{"compound": "SnSTe", "space_group": "F4̄3m", "method": "GGA-PBEsol", "remark": "without LO-TO splitting", "highest zone-center phonon [cm⁻¹]": 290}